DFT results

zincblende AlP, Ni substituting for Al by DFT-HSE06 (remark: this method missed its lab check on levels) => free-to-bound emission linewidth at room temperature (electron capture in charge state 0) 0.29 eV
aqueous reaction Si(CH3)3(NHSi(OH)3) + H3PO4 → Si(CH3)3(NH2) + Si(OH)3(OP(O)(OH)2), pure water as a continuum only, non-dissociated solutes at 1 mol/L by r²SCAN-D4/SMD//B3LYP-D4 (remark: checked against only a few measurements) => ΔG_rxn at 25 °C -29.9 kJ mol⁻¹
*MoO(NH2)Cl4 → *MoOCl4 + *NH2 on β-Mo2N(001) (Mo/N-terminated) by rev-vdW-DF2 (remark: this method puts whole depositions too far uphill) => ΔE_rxn (species adsorbed separately) -1.82 eV
adsorbate-free TiC(100), etch step ClF3(g) → ClF (on 1 Ti) + 2 F (each on 1 Ti) (ClF3 breaking its Cl-F bond), 1.21 nm² supercell by r²SCAN+rVV10 (remark: not checked against measurements; no saddle was found) => forward activation energy, relative to the initial state (IS) 0.00 eV